Calculated properties

(100)-oriented La2GeS5 surface (space group Pbam, orthorhombic), 7.7 Å film; r2SCAN+rVV10; surface formation energy: 0.62 J/m²
SnSi3C (space group Imm2), (010) surface, 7.5 Å film; PET-MAD-S 1.6 (machine-learned potential); surface formation energy: 1.56 J/m²
CdZnSe2 (space group Pmn21), (100) surface, 8.2 Å film; PET-OMAD-S (machine-learned potential); surface formation energy: 0.29 J/m²
(110)-oriented TaIr4Al5 surface (space group P4/mmm, tetragonal), 8.3 Å film; r2SCAN+SOC (remark: doubtful: it includes the strain energy of another functional's geometry); surface formation energy: 2.18 J/m²